First-principles data

| Formula | Symmetry | System | Functional | Remark | Result |
|---|---|---|---|---|---|
| (2×1)-reconstructed Si0.5Ge0.5(100) with each dimer atom capped by a single Cl | - | Si atom (in SiH3; bonded to 3 H, and to Cl of the surface) of reacted Si2H6 (split into ClH3Si (with Cl from the slab, with no bond to the surface) and SiH3 (on Ge)), surface concentration Γ = 0.82 nm⁻² | r²SCAN ΔSCF on r²SCAN+rVV10 geometries | its lab check passed, but had no case like this; one random arrangement of the alloy; other products may be lower | core-level Si 2p3/2 binding energy (from the vacuum level of the adsorbate-free surface, calibrated to one measured line) 106.87 eV; core-level Si 2p3/2 binding-energy shift (relative to the substrate's own line) 1.56 eV; initial-state part of the Si 2p3/2 shift (relative to the substrate's own line) -0.64 eV; final-state (screening) part of the Si 2p3/2 shift (relative to the substrate's own line) 2.20 eV |
| Zn2SnO4 (P4122) with Ti on 3.12% of the Zn sites (7.7×10²⁰ cm⁻³) | - | periodic array of neutral dopants, site beside 6 O, at the undoped r2SCAN lattice, no spin-orbit coupling | TASK on r²SCAN geometries | not checked against measurements | mean energy of the second-lowest minority-spin Ti d level in the conduction band (above the valence band edge) 5.84 eV; bottom of the second-lowest minority-spin Ti d level in the conduction band (above the valence band edge) 5.68 eV; top of the second-lowest minority-spin Ti d level in the conduction band (above the valence band edge) 6.18 eV; filling of the second-lowest minority-spin Ti d level in the conduction band 0.0 %; share on Ti of the second-lowest minority-spin Ti d level in the conduction band 43 % |
| Mo(HBr)(NH)Br3* dissociation to Mo(NH)Br3* + HBr* on β-Mo2N(001) (Mo/N termination) | - | - | harmonic transition-state theory on optB88-vdW//rev-vdW-DF2 | the same calculation in rev-vdW-DF2 missed its lab check on barriers; the program warned about an electronic state | log10 of the backward rate constant in s⁻¹ (300 °C, per site at unit coverages) 5.1 |
| the reactant complex of the gas-phase abstraction Rh(MeCp)(chd) + H → Rh(cyclo[CH2CHCHCHCHCH])(MeCp) + H2 | - | doublet; chd: 1,3-cyclohexadiene | ωB97X-D3(BJ) | - | C-H distance (bond that the reaction breaks) 1.10 Å; C-H Mayer bond order (bond that the reaction breaks) 0.92; H-H distance (bond that the reaction forms) 2.20 Å; H-H Mayer bond order (bond that the reaction forms) 0.00 |
| the reaction SiH2I2* → SiHI2* + H* on Co/Si-terminated CoSi(100) precovered with 3.4 CH2CHCH2 per nm² | - | 1.17 nm² cell | rev-vdW-DF2 | this method missed its lab check on clean surfaces' barriers; the layer rearranges into a higher form than its reference, and a lower one may exist | reverse activation barrier from the separately adsorbed products 0.14 eV; energy of the transition state relative to the gas-phase reactant -1.49 eV |
| the aqueous equilibrium [Cr(C2H5O7P2)(H2O)4] ⇌ [Cr(C2H4O7P2)(H2O)4]⁻ + H⁺ | - | ligand, in any protonation state: 1-hydroxyethane-1,1-diphosphonate | r²SCAN-D4/SMD//B3LYP-D4 with 12 explicit outer waters | the same calculation in ωB97M-V/SMD missed its lab check; the method's mean absolute error on like measurements is 2.6 log units | pKa at 25 °C -0.7 |
| the aqueous cleavage of the Si-Si bond of SiH2-Si on an edge of a ten-atom cage cut from silicon and capped with H, as on a (100) face (a cluster model of silicon) by water (helped by H3PO4) | - | 3 further explicit waters, etchant at 1 mol/L, direct path with no adduct | r²SCAN-D4/SMD//B3LYP-D4 | this method missed its lab check; the change with temperature is unreliable | log10 of the Eyring rate per bond in s⁻¹ (80 °C, 1 mol/L of etchant) -7.4; log10 of the Eyring rate per bond in s⁻¹ (160 °C, 1 mol/L of etchant) -5.5 |
| Rh | Fm-3m | randomly placed Pt atoms on Rh sites, 5.8 per 100 lattice sites, atoms at rest, averaged over directions | r²SCAN + Kubo-Greenwood on PBEsol geometries | the extrapolation to zero broadening is over 20% unsure; may be somewhat high, as the method gives the perfect crystal a resistivity too; spin-orbit coupling, which is left out, would probably raise it | residual resistivity 1.3 μΩ cm; residual resistivity per defect concentration 0.23 μΩ cm per % of sites |
| diamond-cubic Ge | Fd-3m | interstitial Mn, at the measured lattice, charge +1, spin 2, about C3v symmetry, nucleus: Ge with 4 Ge at 2.43 to 2.44 Å, 5.02 Å from the atom with the most spin, mean of 3 alike | PBEsol on HSE06 geometries | - | net spin on the atom (in its Voronoi cell) 0.019 electrons |
| slab model of the monoclinic Hf0.5Zr0.5O2 (-111) surface (P21/c, free-standing, 6 cation layers) | - | Hf and Zr in alternate planes, with 2 H2O taken up on each face, doped with 1 Si for Hf per 44 Å² cell, dopants in the outermost cation layer at the face with the higher vacuum level before doping | PBEsol on r²SCAN+rVV10 geometries | not checked against measurements; includes a lasting rearrangement of the host; sensitive to the arrangement of H | change on doping in the vacuum-level step (face with the higher vacuum level before doping minus face with the lower vacuum level before doping) -0.28 eV |
| (0001)-oriented α-Al2O3 with a bare surface | - | band of the Al-F stretch of F bonded to Al (one mode per cell) at the reacting site after the step MoF6 → MoF5* + F*, slab model with a cell area of 1.4 nm² | HSE06-D3(BJ) | the product may have lower forms | mean length of the stretching bonds 1.663 Å |
| gaseous SeOF2 | - | name: difluorooxoselenium | binary-encounter-Bethe (BEB) theory on G0W0 levels//ωB97X-D3(BJ) | not checked against measurements | electron energy at the peak of the ionization cross section 102 eV |
| α-cristobalite SiO2(101) with 4.9 single silanols per nm² | - | band of the Si-O stretch of OH bonded to Si (mixed with the bend of OH bonded to Si; motion of the slab's own bonds; 9 modes per cell) at the reacting site before the step O-H* + Hf(OiPr)4 → O-Hf(OiPr)3* + iPrOH, 1.6 nm² cell | GGA-PBEsol | not checked against measurements; rough, from few k-points | infrared intensity (per cell, summed over both in-plane directions) 1100 km/mol |
| ZrSSe stacked AbC BaC on a ZrS2 layer, its S side down and Se side up (S-Zr-Se) | - | site order bottom to top, uppercase = anion, coherently strained layers | rev-vdW-DF2 | not checked against measurements; sensitive to the choice of valence shells | energy relative to AbC AcB stacking -1.14 meV per unit cell; interlayer spacing between the facing atomic planes 2.986 Å |
| clean InP(110) slab | - | reaction SbH3(g) → SbH2* + H* (dissociative adsorption; SbH2 goes to the In atom and H to the P atom) at two bonded surface atoms (bare In and bare P), computational cell spanning 1.47 nm^2 | transition-state theory on r²SCAN+rVV10 | this method missed its lab check on barriers | log10 of the rate of crossing the barrier in s⁻¹ (from the gas at 1 Torr, per free site, 400 °C) 0.1; log10 of the rate of crossing the barrier in s⁻¹ (from the gas at 1 Torr, per free site, 550 °C) 0.6; log10 of the rate of crossing the barrier in s⁻¹ (from the gas at 1 Torr, per free site, 700 °C) 1.0; log10 of the rate constant of crossing the barrier in s⁻¹ (from the adsorbed state, 400 °C) 5.9; log10 of the rate constant of crossing the barrier in s⁻¹ (from the adsorbed state, 550 °C) 7.2; log10 of the rate constant of crossing the barrier in s⁻¹ (from the adsorbed state, 700 °C) 8.0 |
| clean RuAl(110) | - | ordered monolayer of the carboxylic acid C12H22O2 (R-COOH → RCOO* + ½ H2, R = undec-10-enyl), areal density 3.99 nm⁻², 1-molecule supercell | BEEF-vdW on rev-vdW-DF2 geometries | this kind of calculation missed its lab check; r2SCAN+rVV10's magnetism here may be an artefact; such changes were mostly too negative | change in work function on coating -1.05 eV |